Calculations on a (110) slab of Li2MgIn in Fm-3m, no. 225 (11.7 Å thin film) with HSE yield a calculated band gap of 0.00 eV.

With GGA-PBEsol, we obtain for Nb3WMo6 in P21/m a formation energy of -0.10 eV per atom.